formula & space group & functional & remark & ΔH_mix relative to LaAlO3 (Pm-3m) and YAlO3 (Pm-3m) [meV atom⁻¹] \\
\hline
La3YAl4O12 & #229 & LDA & doubtful: it includes the strain energy of another functional's geometry & 4.914 \\
LaYAl2O6 & #123 & GGA-PBE & - & 4.083 \\
LaY3Al4O12 & Im-3m & MACE-MPA-0+D3(BJ) (machine-learned potential) & doubtful: the cell and its end members may not have kept one structure & 2.773 \\